Calculated properties

| Formula | Symmetry | System | Functional | Remark | Result |
|---|---|---|---|---|---|
| Br$_{6}$IrNaRb$_{2}$ | P$\bar{3}$m1, trigonal | - | HSE06 | - | calculated E$_{gap}$ 3.24 eV |
| hexagonal PdTe | - | tellurium-site chlorine, 1-in-16 replacement | PBEsol | - | density of states within about 0.4 eV of the Fermi energy 0.524 states/eV per atom |
| Nb$_{2}$O$_{3}$ | R$\bar{3}$, rhombohedral | (10$\bar{1}$1) surface plane, 12.5 Å thin film | HSE06 | - | calculated E$_{g}$ (direct) 1.093 eV |
| GeSi | P$\bar{6}$m2, hexagonal | germanium-site arsenic (site 1 of 3), 1-in-24 replacement | LAK | doubtful: it includes the strain energy of another functional's geometry | energy of substitution 0.60 eV |
| Tl2PbHfSe4 | C2/c | neutral Tl-on-Pb antisite, 32-atom cell | rev-vdW-DF2 | - | calculated largest energy gap near the Fermi level 0.608 eV; calculated occupied-unoccupied gap 0.000 eV |
| Fe$_{8}$Sn | I4/mmm, tetragonal | (001) surface plane, 7.1 Å thin film | PBEsol | - | work function Φ 4.71 eV |
| CoCu$_{2}$Sc$_{3}$ | P4/mmm, tetragonal | (101) surface plane, 9.0 Å thin film | r2SCAN+rVV10 | doubtful: it includes the strain energy of another functional's geometry | surface energy 2.04 J m⁻² |
| AgAuGa$_{2}$Mg$_{2}$Zr | P2/m, monoclinic | - | r2SCAN | - | cell volume per atom 18.9 Å3/atom |
| Ge3SiO8 | P2/m | - | r2SCAN | - | heat of formation -2.06 eV atom⁻¹ |
| PdBiSe | P3m1 | neutral Se vacancy, 27-atom cell | HSE06 | - | density of states within about 0.4 eV of the Fermi energy 0.331 states/eV per atom |
| Ba$_{2}$O$_{4}$Ta | I4/mmm, tetragonal | neutral oxygen vacancy (next to 1 Ta), cell size N$_{atoms}$ = 35 | PBEsol | - | density of states within about 0.4 eV of the Fermi energy 0.350 states/eV per atom |
| Ag$_{3}$CaIn | I4mm, tetragonal | (100) surface plane, 4.1 Å thin film | N12 | - | work function Φ 3.17 eV |